First-principles data

Calculations on Mg2ZnAl (P63/mmc) with DFT (r2SCAN) yield a formation energy of 0.0 eV per atom.
With HISS, we obtain for C4H5N3O5 (P-1) a calculated band gap of 3.9 eV.
Calculations on W3Se2Te4 (P-6m2) (-1% biaxial strain in the (0001) plane) with rev-vdW-DF2 yield a volume of 24 Å³ per atom.
With DFT (LDA), we obtain for Sn2Pb4Se5Te (P3m1) a volume of 28 Å³ per atom.
Calculations on CaB2GeO6 (R-3) with hybrid DFT (HSE06) yield a calculated band gap of 6.7 eV.
Calculations on Mg2SnCd2Se5 (I4mm) with hybrid DFT (HSE06) yield a density of states within about 0.2 eV of the Fermi level of 0.059 states/eV per atom.
With DFT (r2SCAN), we obtain for Sn2Sc6N (P-3m1) a calculated band gap of 0.0 eV.
Calculations on TiPd7 (P-6m2) with DFT (r2SCAN) yield a volume of 15 Å³ per atom.
Calculations on Al2Ga2B3As7 (R3m) with hybrid DFT (HSE06) yield a calculated band gap of 0.9 eV.
With Stillinger-Weber (force field), we obtain for ZnCd4Se5 (I-4) (-2.4% biaxial strain in the (001) plane) a volume of 26 Å³ per atom.
Calculations on a nanosheet of neptunium triiodide with EV93 yield a hole mass (harmonic mean over directions) of 0.590 m_e and a largest spin moment on one atom of 3.978 μB.
With DFT-PBEsol, we obtain for GaIn3Te3Se (Cm) (+1.5% uniaxial strain along [010], other dimensions held) a density of states within about 0.2 eV of the Fermi level of 0.418 states/eV per atom, an energy relative to the unstrained cell of 1.221 meV/atom and a uniaxial stress, positive in tension of 1.031 GPa.
Calculations on Ir3Fe (P6_3/mmc) (on the lattice of WIr3) with HISS yield a magnetic moment of 1.0 μB per atom.
With HISS, we obtain for CoFe2Mn (I4/mmm) (remark: doubtful: it relaxed to a cell whose proportions differ from the given one's by over 8%) a magnetic moment of 3.0 μB per atom.
Calculations on Cu3Al2Ni (Pmmm) with DFT (r2SCAN) yield an elastic Debye temperature of 441.0 K.
Calculations on BeMgSi2As4 (I-4) (-3% biaxial strain in the (001) plane) with MN15 yield a calculated smallest direct gap of 3.028 eV, an energy relative to the unstrained cell of 14.05 meV/atom and a mean in-plane stress, positive in tension of -3.639 GPa.
With hybrid DFT (HSE06), we obtain for BaRhO6Br (P312) (remark: without LO-TO splitting) a highest zone-center phonon of 703 cm⁻¹.
Calculations on Al3InP3Sb (Pmm2) (+2% uniaxial strain along [001]) with DFT (r2SCAN) yield a longest distance from Al to its first shell of neighbours of 2.620 Å and a mean transverse strain of -0.637 %.
With PET-OMat-S (machine-learned potential), we obtain for Pb3MgS4 (C2/m) (remark: without LO-TO splitting) a highest zone-center phonon of 249 cm⁻¹.
Calculations on AuCuY2Mg3 (C2) (C2 order) with optB88-vdW yield a calculated band gap of 0.0 eV.
Calculations on BiNi2GaO6 (R3) with DFT (r2SCAN) yield a volume of 11 Å³ per atom.
With WC, we obtain for Hg3SnCd2Te6 (Cm) a density of states within about 0.4 eV of the Fermi level of 0.350 states/eV per atom.
Calculations on GaAlAg2STe3 (P1) with DFT (LDA) (remark: doubtful: it includes the strain energy of another functional's geometry) yield a formation energy of -0.3 eV per atom.
With DFT-PBEsol, we obtain for Al7Cu2Pt5 (Cmmm) (-0.8% biaxial strain in the (001) plane) (remark: doubtful) an energy relative to the unstrained cell of 1.088 meV/atom.